{"formula": "SnPd2Mg", "sg": "Fm-3m", "case": "wavelength: 633, thickness: 10", "xc": "PBEsol, from the optical spectrum", "Drude plasma frequency [eV]": 7.38}
{"formula": "Bi2ZnTiO6", "sg": "R3", "xc": "HSE06", "atomic volume [Å^3/atom]": 12.9}
{"formula": "TcZrSi", "sg": "P-62m", "xc": "PBEsol, Reuss's bound at 300 K", "PBEsol Reuss bulk modulus K_R at room temperature [GPa]": 200}
{"formula": "CsYS2O6", "sg": "Pa-3", "xc": "r²SCAN", "atomic volume [Å^3/atom]": 16.2}